First-principles data

Compound  Space group  System  Method  Remark  Result
CaAg$_9$Au$_{17}$  Imm2, #44  -  r²SCAN  -  net magnetic moment 0.0 μB per atom
Mg$_3$MoO$_6$  R-3, #148  (12-32) slab  r²SCAN  perhaps lowered by a distortion  surface energy 1.0 J/m²
Ti$_2$IrPd$_2$  I4/mmm, #139  (112) slab  r²SCAN  -  surface energy 1.7 J/m²
Cr$_2$Ti$_2$O$_7$  P-1, #2  pair: Cr Ti  a learned potential  -  cost of the cheapest exchange of two atoms by a learned potential, in cells that it relaxed and DFT didn't 0.09 eV; height of the lowest other order in the smallest cells, or in any if it lies clearly below the crystal, by a learned potential, in cells that it relaxed and DFT didn't 1 meV per atom
Hf$_3$C$_2$N  P-3m1, #164  -  r²SCAN  -  formation energy -1.4 eV per atom
CaEr$_3$Co$_7$Si$_7$  P4/nmm, #129  -  r²SCAN  -  mean surface energy of the equilibrium shape 0.93 J/m²; share of the equilibrium shape on its main form of face 72 %; flatness of the equilibrium shape 4.75; elongation of the equilibrium shape 1; sphericity of the equilibrium shape 0.62; formation energy of a 5 nm particle -0.561 eV per atom
Zr$_6$RuSn$_2$  P-62m, #189  -  r²SCAN  -  bulk modulus 115 GPa
Cr$_3$O$_5$  Cmcm, #63  -  r²SCAN  -  volume 11 Å³ per atom
2H-BaNiO3  -  -  the study of doping limits (r²SCAN, against HSE06's band edges)  -  n-type doping limit below the conduction-band bottom -0.23 eV
MgWN$_2$  P-6m2, #187  start: r²SCAN  G₀W₀@r²SCAN  -  least direct gap by G0W0 from r2SCAN 2.15 eV; excess of the least direct gap over the band gap by G0W0 from r2SCAN 0.83 eV
LaYTeO$_6$  P2$_1$2$_1$2$_1$, #19  -  r²SCAN  -  bulk modulus 133 GPa
Zr$_4$CN$_3$  R-3m, #166  -  r²SCAN  -  formation energy -1.7 eV per atom
BaEuO$_2$  R-3m, #166  -  r²SCAN  the magnetic order is undecided  net magnetic moment 0.0 μB per atom
BiAl(BO3)2  R-3, no. 148  -  HSE06  -  computed least direct gap 5.80 eV; computed band gap with spin-orbit coupling 4.48 eV; density 5.77 g/cm³
Ca8PtGe15O40  P2  -  r²SCANh  -  computed band gap with spin-orbit coupling 3.87 eV; energy above competing phases -1 meV/atom
MgNiPt2  P4/mmm  -  r²SCAN  -  net magnetic moment 0.3 μB per atom
Na3PoF  Pm-3m  -  HSE06  -  computed least direct gap 2.61 eV; computed band gap with spin-orbit coupling 1.79 eV
Sr$_2$LaAlO$_5$  Fmmm, #69  -  HSE06  -  computed band gap 5.0 eV
Mg$_3$W$_2$TeO$_{12}$  P2/c, #13  -  HSE06  -  net magnetic moment 0.0 μB per atom
Ba$_5$(BO$_3$)$_3$Br  Pnma, #62  -  r²SCAN+rVV10  -  net magnetic moment 0.0 μB per atom
Mg$_3$W$_2$O$_{10}$  Pbcn, #60  -  r²SCAN+U  the magnetic order is undecided  largest atomic moment 0.84 μB; magnetisation 0.14 T; lead of parallel spins over the best other order 0.0 meV per magnetic atom
Sc$_2$SnTe  P4/nmm, #129  -  r²SCAN  -  density 5.42 g/cm³; energy above competing phases 90 meV/atom; cohesive energy 4.35 eV/atom; states at Fermi level 0.31 per eV per atom
GaAl$_3$Ge$_4$As$_4$O$_{24}$  P-3, #147  -  r²SCAN+rVV10  -  bulk modulus 232 GPa
cubic sodium tungsten bronze (NaWO$_3$)  -  (211) slab  GGA-PBEsol  -  surface energy 1.5 J/m²